First-principles data

With SCAN, we obtain for Sc4HfTiO10 [Amm2, #38] (remark: doubtful: it includes the strain energy of another functional's geometry) an energy of mixing from Sc2TiO5 and Sc2HfO5 in the Cmcm structure of 1.559 meV/atom.